Cu$_{2}$CdSiTe$_{4}$ [I$\bar{4}$], hydrogen in an interstitial position
functional: the study of a defect (r2SCAN, against HSE06's band edges)
energy of formation of the defect with the Fermi energy at the gap centre, in the growth limit that favours it: 1.56 eV

K$_{3}$BiTe$_{3}$ [P2$_{1}$3], hydrogen in an interstitial position
functional: the study of a defect (r2SCAN+rVV10, against HSE06's band edges)
energy of formation of the defect with the Fermi energy at the gap centre, in the growth limit that favours it: 1.50 eV
formation energy of H_i⁺ at the VBM: 0.43 eV

Ti$_{2}$TaO$_{2}$N$_{3}$ [Cmcm], substitutional aluminum on the titanium site
functional: the study of a defect (r2SCAN, against HSE06's band edges)
energy of formation of the defect with the Fermi energy at the gap centre, in the growth limit that favours it: 1.68 eV

CuHg$_{2}$Te$_{2}$I [Cmc2$_{1}$], hydrogen in an interstitial position
functional: the study of a defect (r2SCAN+rVV10, against HSE06's band edges)
energy of formation of the defect with the Fermi energy at the gap centre, in the growth limit that favours it: 1.67 eV

wurtzite MgTe [P63mc], Sb on Te's site
functional: the study of a defect (r2SCAN, against HSE06's band edges)
energy of formation of the defect with the Fermi energy at the gap centre, in the growth limit that favours it: 0.82 eV

Sr$_{2}$RhTaO$_{6}$ [P2$_{1}$/c], substitutional sodium on the strontium site
functional: the study of a defect (r2SCAN, against HSE06's band edges, with one trapped carrier's self-interaction removed)
energy of formation of the defect with the Fermi energy at the gap centre, in the growth limit that favours it: -0.07 eV

ZnBe$_{2}$S$_{3}$ [Cmc2$_{1}$], substitutional phosphorus on the sulfur site
functional: the study of a defect (r2SCAN, against HSE06's band edges, with one trapped carrier's self-interaction removed)
energy of formation of the defect with the Fermi energy at the gap centre, in the growth limit that favours it: 0.51 eV

NaInSe$_{2}$ [R$\bar{3}$m], substitutional arsenic on the selenium site
functional: the study of a defect (r2SCAN+rVV10, against HSE06's band edges, with one trapped carrier's self-interaction removed)
energy of formation of the defect with the Fermi energy at the gap centre, in the growth limit that favours it: 1.17 eV

AgHg$_{2}$BS$_{4}$ [Pmn2$_{1}$], hydrogen in an interstitial position
functional: the study of a defect (r2SCAN, against HSE06's band edges)
energy of formation of the defect with the Fermi energy at the gap centre, in the growth limit that favours it: 0.78 eV